Calculated properties

Q: What does DD-r2SCANH give for α-platinum(IV) oxide (P-3m1, #164)?
A: The computed direct band gap is 3.236 eV.

Task: estimate the DFT (r2SCAN) result for LiLa2AuO2Te2 (P-4m2, #115).
Answer: computed direct band gap 1.693 eV

Task: estimate the DFT (LDA) result for Sr3Ag2Mg2P4 (P-3m1) (-2% biaxial strain in the (10-10) plane).
Answer: computed direct band gap 0.628 eV

Q: What does HSEsol give for Cd2HgSe3 (Cc) (-1.5% biaxial strain in the (001) plane)?
A: The computed direct band gap is 0.855 eV, the total energy per atom referenced to zero strain is 3.659 meV/atom and the half-trace of the in-plane stress tensor (compression negative) is -1.405 GPa.

Q: What does hybrid DFT (HSE06) give for KMg2Cd2As3 (R-3m, #166)?
A: The computed direct band gap is 0.833 eV and the reciprocal of the direction-averaged inverse hole effective mass is 0.141 m_e.

Q: What does DFT-PBEsol give for SrInClBr2 (P21/m) (+2.4% biaxial strain in the (001) plane, other dimensions held)?
A: The computed direct band gap is 2.840 eV.

Task: estimate the DFT (LDA) result for HfZrN2O (I4mm) (+1.5% uniaxial strain along [110]).
Answer: computed direct band gap 1.808 eV

Task: estimate the DFT (r2SCAN) result for SrCaNI (R3m, #160) (constrained to the SrCaNBr lattice).
Answer: computed direct band gap 2.299 eV